Compound, Space group, Functional, Result
Li₄GeRuO₆, C2, r2SCAN shifted to the HSE06 gap, n(0) 2.21; electronic part of the relative permittivity (ε_el) 4.89; real refractive index (589 nm) 2.01; long-wavelength birefringence 0.323; birefringence Δn at 589 nm 0.073; absorption threshold for vertical transitions at α = 1 μm⁻¹ 1.78 eV
ZrNb2N, P4/nmm, r²SCAN, abs(C_Q) for N 0.906 MHz; highest N NQR frequency 0.679 MHz
Y3ScSe6, R-3, r2SCAN+rVV10 shifted to the HSE06 gap, absorption threshold for vertical transitions at α = 1 μm⁻¹ 3.01 eV; calculated onset energy in excess of the band gap E_g 0.08 eV; absorption threshold for vertical transitions at α = 10 μm⁻¹ 3.28 eV; direct optical absorption coefficient α at λ = 589 nm 0.00 per μm; theoretical maximum power conversion efficiency of a 0.5 μm thick solar cell from direct absorption 4.2 %
TcHICl₆, P1, r2SCAN+rVV10 shifted to the HSE06 gap, n(0) 2.06; electronic part of the relative permittivity (ε_el) 4.22; real refractive index (589 nm) 2.21; long-wavelength birefringence 0.443; birefringence Δn at 589 nm 0.579; absorption threshold for vertical transitions at α = 1 μm⁻¹ 2.54 eV
ZnNbF₆, C2/m, r²SCAN, crystal density 3.91 g/cc
ScAg₂In₄, P4/mmm, r²SCAN, Fermi-level density of states 0.34 per eV per atom
Ac₂MgNpS₆, P2₁/c, r2SCAN+rVV10, mean Bader charge on magnesium atoms 1.71 e; mean Bader charge on actinium atoms 2.11 e; mean Bader charge on neptunium atoms 2.01 e; mean Bader charge on sulfur atoms -1.32 e
VSb₃(PO₄)₆, R3, r2SCAN+U, fully spin-polarised energy range at the top of the valence band 2.09 eV; energy of the other spin channel's band edge above the conduction band minimum 0.01 eV
La₃Pd₄Al₂, C2/m, r²SCAN, shear elastic modulus 22.2 GPa; E 61.1 GPa; ν 0.38; crystal density 7.36 g/cc; bulk modulus 84.4 GPa; universal anisotropy index A^U 0.71
AgMg₃Cl₈, C2/m, r2SCAN+rVV10, site-averaged Ag spin moment (incl. induced contributions) 1 μ_B
RbK₂TlI₄, P2/m, r2SCAN+rVV10, 6p-projected electron count per Tl site in the occupied bands 0.9; 5p-projected electron count per I site in the occupied bands 5.6; mean energy of the filled iodine 5p states measured from the valence band edge -0.97 eV
Zn₂In, Fd-3m, r²SCAN, Zn 3d projected DOS at the Fermi level (states/eV per Zn atom) 0.010; In 5s projected DOS at the Fermi level (states/eV per In atom) 0.14; In 5p projected DOS at the Fermi level (states/eV per In atom) 0.32
La₂YP₂, P4/mbm, r2SCAN+rVV10, average interband contribution to Im(ε) in the 800–2500 nm range 17
LaYRhPt, Amm2, r²SCAN, imaginary dielectric function ε_2 (interband only) at 3 eV 14; imaginary dielectric function ε_2 (interband only) at 5 eV 7.9
Ca₃Ag₂Au, P4/mmm, r²SCAN, plasma frequency 6.04 eV; rms electron group velocity at E_F 6.74 ×10⁵ m/s; figure of merit ρ_0λ 10.3 ×10⁻¹⁶ Ω m²; minimum plasma frequency 5.95 eV; largest principal plasma frequency 6.21 eV; ρ × λ (best axis) 10.3 ×10⁻¹⁶ Ω m²
HfZr₂Au, P4mm, r²SCAN, Hf-site V_zz 7.83 ×10²¹ V/m²; EFG asymmetry (Hf) 0.00; abs(C_Q) for Hf 638 MHz; highest Hf NQR frequency 137 MHz